| formula | case | method | remark | lower limit of log10 of the uptake rate on W(110) over that on Si3N4 (150 °C) | lower limit of log10 of the uptake rate on W(110) over that on Si3N4 (350 °C) | upper limit of log10 of the uptake rate on W(110) over that on Si3N4 (150 °C) | upper limit of log10 of the uptake rate on W(110) over that on Si3N4 (350 °C) |
|---|---|---|---|---|---|---|---|
| bare W(110) against amorphous Si$_{3}$N$_{4}$ having 4.3 NH$_{2}$ and 4.3 NH sites per nm² | initial uptake of HfCl4 after the inhibitor butanoic acid (100 Pa; a layer with a one-molecule gap in each cell wherever it stays), precursor partial pressure 10 Pa | transition-state theory on rev-vdW-DF2//r2SCAN+rVV10 (no better than guessing on published processes) | this method missed its lab check on sticking probabilities; first steps on ideal surfaces, not a film's selectivity; one patch of a glass that a learned potential made; the limits are for a further step that takes 1 s or no time; the slab has a lower form; this approach missed its lab check on selectivity; uptake on W(110) is rough | 0.0 | 5.4 | 8.8 | 7.5 |